Cd1 Hg1 Se2 Te4 Zn4 [P2] / HSE (remark: doubtful: it includes the strain energy of another functional's geometry) / formation energy referenced to the P2 phases of CdZn2SeTe2 and HgZn2SeTe2: 0.055 meV per atom